{"formula": "BaTa2Se2S4", "sg": "Cm", "case": "at 1 GPa", "xc": "GW (G0W0 from PBEsol)", "theoretical smallest valence-to-conduction band gap at the same k-point [eV]": 2.011}
{"formula": "tetragonal Tl2CuAuI6", "sg": "I4/mmm, #139", "case": "in the unit cell of Cs2CuAuI6", "xc": "r2SCAN", "theoretical smallest valence-to-conduction band gap at the same k-point [eV]": 0.777}
{"formula": "triclinic C18H10S4", "sg": "P-1, #2", "case": "P = 8 GPa", "xc": "LMBJ", "theoretical smallest valence-to-conduction band gap at the same k-point [eV]": 0.849}
{"formula": "monoclinic Cs2BaSn2Te4", "sg": "C2/m, #12", "xc": "HSE06", "theoretical smallest valence-to-conduction band gap at the same k-point [eV]": 1.163}
{"formula": "monoclinic ScAs3Se4Te2", "sg": "Cm, #8", "xc": "r2SCAN+D3(BJ)", "theoretical smallest valence-to-conduction band gap at the same k-point [eV]": 0.569}
{"formula": "triclinic C26H26Br2N2S3", "sg": "P-1, #2", "xc": "OFR2", "theoretical smallest valence-to-conduction band gap at the same k-point [eV]": 1.021}
{"formula": "orthorhombic GeAsSe", "sg": "Pnna, #52", "case": "+1.5% [100] uniaxial strain", "xc": "rev-vdW-DF2", "theoretical smallest valence-to-conduction band gap at the same k-point [eV]": 1.182}
{"formula": "rhombohedral CdHgZn3Te5", "sg": "R3m, #160", "xc": "r2SCAN-L", "theoretical smallest valence-to-conduction band gap at the same k-point [eV]": 0.658}